Rb2NaUTe4 (P2/m) by r2SCAN+rVV10 -> m$_{e}$*[010] 1.2 mₑ, m$_{e}$* (2° from a*) 23 mₑ
monoclinic Rb$_{2}$Cr$_{2}$O$_{7}$ (#14) by r2SCAN -> electron effective mass at 2° from the a axis 21 mₑ, m$_{e}$*[010] 45 mₑ
C4H12AgNSe5 (Cc) by r2SCAN+rVV10 -> electron mass 2° off the c-axis 0.54 mₑ, m$_{e}$*[010] 5.2 mₑ, m$_{e}$* (2° from a*) 14 mₑ
orthorhombic Y$_{2}$CuScTe$_{5}$ (#36) by r2SCAN+rVV10 -> electron effective mass along a 0.32 mₑ, effective mass of electrons along the crystallographic c axis 0.53 mₑ, m$_{e}$*[010] 0.59 mₑ
Na3DyI6 (C2) by r2SCAN+rVV10 -> m$_{e}$* (11° from a*) 1.2 mₑ, electron mass 11° off the c-axis 1.5 mₑ, m$_{e}$*[010] 1.6 mₑ
Y2Mg3UN6 (C2/m) by r2SCAN -> m$_{e}$*[010] 5.0 mₑ, effective mass of electrons at an angle of 6° to [10$\bar{1}$] 6.1 mₑ, effective mass of electrons at an angle of 3° to [101] 7.1 mₑ
trigonal RbInVBr$_{6}$ (#163) by r2SCAN+U+rVV10 -> effective mass of electrons in the (001) plane 0.95 mₑ, effective mass of electrons along the crystallographic c axis 1.4 mₑ
monoclinic CoFe(PO$_{4}$)$_{2}$ (#11) by r2SCAN+U -> electron effective mass along a 11 mₑ, m$_{e}$*[010] 20 mₑ
BaSn2Te3 (P-3m1) by r2SCAN+rVV10 -> effective mass of electrons in the (001) plane 0.20 mₑ, effective mass of electrons along the crystallographic c axis 1.1 mₑ
rhombohedral Ag$_{3}$Bi$_{3}$ZrS$_{8}$ (#166) by r2SCAN -> effective mass of electrons in the (001) plane 0.28 mₑ, effective mass of electrons along the crystallographic c axis 0.40 mₑ
triclinic C$_{8}$H$_{14}$F$_{3}$PS (#2) by r2SCAN+rVV10 -> effective mass of electrons at an angle of 2° to [01$\bar{1}$] 3.9 mₑ, effective mass of electrons at an angle of 16° to [1$\bar{1}$$\bar{1}$] 46 mₑ
ZnGaON (Pmc21) by r2SCAN -> electron effective mass along a 0.18 mₑ, effective mass of electrons along the crystallographic c axis 0.18 mₑ, m$_{e}$*[010] 0.19 mₑ
monoclinic Rb$_{2}$Li$_{2}$RhO$_{4}$ (#12) by r2SCAN -> m$_{e}$*[010] 1.4 mₑ, m$_{e}$* (8° from a*) 1.7 mₑ, electron mass 8° off the c-axis 10 mₑ
monoclinic NbS$_{2}$Cl$_{2}$ (#12) by r2SCAN+rVV10 -> m$_{e}$* (8° from a*) 1.3 mₑ, m$_{e}$*[010] 2.7 mₑ, electron mass 8° off the c-axis 3.1 mₑ
triclinic C$_{3}$H$_{7}$FeN$_{2}$O$_{2}$S (#2) by r2SCAN+rVV10 -> effective mass of electrons at an angle of 3° to [1$\bar{1}$0] 32 mₑ
monoclinic Rb$_{2}$Li$_{2}$ThSe$_{4}$ (#12) by r2SCAN+rVV10 -> m$_{e}$*[010] 0.56 mₑ, effective mass of electrons along the crystallographic c axis 0.67 mₑ